Computed values

| Compound | Case | Theory | Remark | Result |
|---|---|---|---|---|
| the aqueous cleavage of the Si-H bond of Si-H at a corner of a ten-atom cage cut from silicon and capped with H, as on a (111) face (a cluster model of silicon) by water | 3 further explicit waters, in pure water, associative path | PBE0-D3(BJ)/SMD//B3LYP-D4 | this method missed its lab check; the change with temperature is unreliable | per-bond log10 TST rate (rate in s⁻¹) in water alone at T = 80 °C -8.6; per-bond log10 TST rate (rate in s⁻¹) in water alone at T = 160 °C -6.2 |
| SiCl₃CH₃ adsorbed on the Mo (110) facet | - | rev-vdW-DF2 | - | vibrational zero-point energy change accompanying adsorption 0 eV; Bader charge on the adsorbate (net) -0.11 e; adsorption-induced work function change at a coverage of one adsorbate per 1.12 nm² -0.77 eV; highest harmonic vibrational frequency of the adsorbate 3032 cm⁻¹ |
| α-tellurium dioxide | substitutional F impurity at the O site, atoms exchanged with reservoirs of the pure elements | r2SCAN with HSE06 band edges | not checked against measurements | formation energy ΔEf with the Fermi level at the center of the bandgap -0.96 eV; stable charge state q at midgap EF 1 e |
| gaseous SnH3(NH2) | name: amidotrihydridotin | binary-encounter-Bethe (BEB) theory on Hartree-Fock orbitals with an ωB97M-V threshold | not checked against measurements | electron-impact ionization rate constant (Maxwellian EEDF, Te = 2 eV) 2.3e-16 m³/s; electron-impact ionization rate constant (Maxwellian EEDF, Te = 3 eV) 1.8e-15 m³/s; electron-impact ionization rate constant (Maxwellian EEDF, Te = 5 eV) 1.2e-14 m³/s; electron-impact ionization rate constant (Maxwellian EEDF, Te = 10 eV) 5.9e-14 m³/s |
| Si₀.₅Ge₀.₅(100)-(2×1) slab with one Cl adsorbed on each atom of the surface dimers | reaction Cl* + GeH4 → H* + GeH3Cl, 1.22 nm² of surface per supercell | optB88-vdW//r2SCAN+rVV10 | not checked against measurements; one random arrangement of the alloy | reaction energy before product desorption, relative to the separated reactants 0.03 eV; net reaction energy with reactants and products at infinite separation 0.11 eV; ΔE_des (gaseous product) 0.08 eV |
| the gas-phase dissociative ionization e⁻ + Al(OSiH3) → Al⁺ + SiH3O + 2 e⁻ | - | B2GP-PLYP-D3(BJ)//ωB97X-D3(BJ) | not checked against measurements | thermochemical reaction threshold ΔE(0 K) 11.87 eV |
| gaseous MoOCl(OH) | name: chloro(hydroxo)oxomolybdenum | ωB97M-V//ωB97X-D3(BJ) | - | energy change of the cation on relaxation from the neutral geometry -0.39 eV; change in anion energy upon geometry optimization from the neutral structure -0.19 eV |
| gaseous Rh(OH) | name: hydroxorhodium | PBE0-D3(BJ)//ωB97X-D3(BJ) | not checked against measurements | ionisation energy (vertical) 8.31 eV |
| clean Si(111)-2×2 with adatoms | band of the rock of SiH2 bonded to C and Si (mixed with the motion of the slab's own bonds; one mode per cell) at the reacting site after the step SiH3CH3(g) → SiH2CH3* + H* (at an adatom and the nearest rest atom (bare Si and bare Si)), computational cell 1.5 nm² in area | rev-vdW-DF2 | not checked against measurements; the product may have lower forms | infrared intensity per cell for polarization perpendicular to the surface 0.0 km/mol |
| amorphous Al₂O₃ with 7.2 OH/nm² | reaction O-H* + MoCl5 → O-MoCl4* + HCl at a full inhibitor layer of acetylacetone (enol) (bound by Hacac + OH* → C5H7O2* + H2O; 3.6 per nm²), surface cell area 1.11 nm², p = 10 Pa | transition-state theory on r2SCAN+rVV10 | not checked against measurements; a surface atom is drawn up, over an unknown barrier; an unconfirmed saddle; one patch of a glass that a learned potential made; the adsorbed precursor is ionized, so this holds only at about one per cell; the slab has a lower form; with estimated vibrations | base-10 logarithm of the per-site net rate in s⁻¹ at 250 °C, assuming no competing reactions -13.3; base-10 logarithm of the per-site net rate in s⁻¹ at 400 °C, assuming no competing reactions -10.9; base-10 logarithm of the per-site net rate in s⁻¹ at 550 °C, assuming no competing reactions -9.3 |
| ligand-exchange reaction Co(acac)2(g) + AlH₃(g) → CoH(acac)(g) + AlH₂(acac)(g) | acac: acetylacetonate | transition-state theory with Eckart tunneling on ωB97M-V//ωB97X-D3(BJ) | not checked against measurements; in ωB97M-V at 300 °C it's limited by collisions, so only an upper bound; one step's saddle wasn't found in DFT; overstated, as the saddle lies below the reactants | log10 of the per-collision reaction probability at 100 °C in the high-pressure limit 0.0; log10 of the per-collision reaction probability at 200 °C in the high-pressure limit 0.0; log10 of the per-collision reaction probability at 300 °C in the high-pressure limit 0.0; log10 of the per-collision reaction probability at 400 °C in the high-pressure limit 0.0 |
| wz-AlN:Zn,Ti with 8.33% Zn and 8.33% Ti as percentages of all cation sites | fully relaxed, single Al₄₀Zn₄Ti₄N₄₈ SQS | r2SCAN+rVV10 | - | mean Born effective charge of Al, ⊥ c 2.60 e; mean Z*33 of Al (3 ∥ c) 2.75 e; mean Born effective charge of Zn, ⊥ c 1.77 e; mean Z*33 of Zn (3 ∥ c) 2.06 e; mean Born effective charge of Ti, ⊥ c 3.39 e; mean Z*33 of Ti (3 ∥ c) 4.08 e |